First-principles data

A Cl_O-V_O pair in monoclinic ZrO2 (charge +2, spin 1/2, on the O site with 3 Zr at a mean 2.09 Å and the O site with 3 Zr at a mean 2.09 Å, about C1 symmetry, nucleus: Zr with 6 O at 2.03 to 2.29 Å and 1 Cl at 2.55 Å, 6.07 Å from the atom with the most spin) was studied in PBEsol on HSE06 geometries (remark: hardly checked against measurements for such a metal; the orbital term is left out, and may be large; the isotropic part lacks core polarization), where its axial hyperfine parameter b of ⁹¹Zr (defined by A∥ = a + 2b) equals -1.76 MHz.